Simulation summary

DFT (r2SCAN) run on a-Hf-Al-O-N (cation ratio Hf:Al = 55:45, N/(N+O) = 0.34) (remark: a learned potential made the glass) finished: static dielectric constant = 17.0
DFT (r2SCAN) run on amorphous silicon-carbon (62 at.% Si and 38 at.% C, density 2.631 g/cm³) (remark: a learned potential made the glass) finished: static dielectric constant = 15.1
DFT (r2SCAN) run on amorphous Al50Ba24Si18La8 oxynitride with 22% N (remark: a learned potential made the glass) finished: static dielectric constant = 10.7
DFT (r2SCAN) run on a-Hf0.54Ti0.35Y0.11Ox (remark: a learned potential made the glass) finished: static dielectric constant = 22.7
DFT (r2SCAN) run on a-Al0.59Zr0.26Hf0.1Y0.05Ox (remark: a learned potential made the glass) finished: static dielectric constant = 13.5
DFT (r2SCAN) run on a-La0.38Ti0.31Hf0.17Si0.14Ox (remark: a learned potential made the glass) finished: static dielectric constant = 19.5
DFT (r2SCAN) run on a-Sb–Se (47 at.% Sb and 53 at.% Se) (remark: a learned potential made the glass) finished: static dielectric constant = 27.1
DFT (r2SCAN) run on a-Hf0.67Y0.33Ox (remark: a learned potential made the glass) finished: static dielectric constant = 19.3
DFT (r2SCAN) run on a-InSiMgOx (In:Si:Mg = 78:16:6) (remark: a learned potential made the glass) finished: static dielectric constant = 13.4
DFT (r2SCAN) run on amorphous aluminum lanthanum oxide (La/(Al+La) = 0.22) (remark: a learned potential made the glass) finished: static dielectric constant = 12.3
DFT (r2SCAN) run on a-Ge–As–Se–S (33 at.% Ge, 28 at.% As, 23 at.% Se and 16 at.% S) (remark: a learned potential made the glass) finished: static dielectric constant = 12.4
DFT (r2SCAN) run on a-Ge–As–S (28 at.% Ge, 36 at.% As and 36 at.% S) (remark: a learned potential made the glass) finished: static dielectric constant = 12.2
DFT (r2SCAN) run on a-TaTiOx (Ta:Ti = 88:12) (remark: a learned potential made the glass) finished: static dielectric constant = 21.1
DFT (r2SCAN) run on a-La-Al-O-N (cation ratio La:Al = 51:49, N/(N+O) = 0.12) (remark: a learned potential made the glass) finished: static dielectric constant = 17.4
DFT (r2SCAN) run on a-Si-Mg-O-N (cation ratio Si:Mg = 60:40, N/(N+O) = 0.46) (remark: a learned potential made the glass) finished: static dielectric constant = 8.53
DFT (r2SCAN) run on a-Ta0.61Al0.3Te0.09Ox (remark: a learned potential made the glass) finished: static dielectric constant = 13.7
DFT (r2SCAN) run on a-As–Se–S (45 at.% As, 35 at.% Se and 20 at.% S) (remark: a learned potential made the glass) finished: static dielectric constant = 10.7
DFT (r2SCAN) run on amorphous zinc gallium indium oxide (Zn0.62Ga0.31In0.07O1.19) (remark: a learned potential made the glass) finished: static dielectric constant = 12.2
DFT (r2SCAN) run on a-Si-Y-B-O-N (cation ratio Si:Y:B = 52:28:20, N/(N+O) = 0.48) (remark: a learned potential made the glass) finished: static dielectric constant = 9.97
DFT (r2SCAN) run on amorphous Al69B31 oxide (remark: a learned potential made the glass) finished: static dielectric constant = 7.10
DFT (r2SCAN) run on a-La-Hf-O-N (cation ratio La:Hf = 62:38, N/(N+O) = 0.1) (remark: a learned potential made the glass) finished: static dielectric constant = 23.8
DFT (r2SCAN) run on amorphous Zn57Ga43 oxide (remark: a learned potential made the glass) finished: static dielectric constant = 11.8
DFT (r2SCAN) run on a-In-Ga-O (cation ratio In:Ga = 67:33) (remark: a learned potential made the glass) finished: static dielectric constant = 14.9
DFT (r2SCAN) run on amorphous Zr70La22Bi8 oxide (remark: a learned potential made the glass) finished: static dielectric constant = 24.9